Simulation summary

Compound & Space group & Case & Theory & Remark & Lattice thermal conductivity at 300 K (free paths limited by boundaries to 20 nm) [W/(m K)] & Lattice thermal conductivity at 300 K (free paths limited by boundaries to 100 nm) [W/(m K)] & Lattice thermal conductivity at 300 K (free paths limited by boundaries to 1000 nm) [W/(m K)] \\
\hline
4H-SiC & #186 & point defect Li_{C}, 4H polytype, quasi-cubic (k) C site, charge +3, Li relaxed off the site, like an interstitial beside a vacancy, no free-carrier scattering, 1e20 defects/cm³, averaged over directions & r2SCAN + T-matrix and Boltzmann transport & this method missed its lab check on dopants that give free carriers; the defect's scattering is probably a little low & 23.2 & 46.1 & 76.7 \\